DFT-r2SCAN run on Ca3Cu6Sn5 in Immm finished: mean atomic volume = 19.9 A^3/atom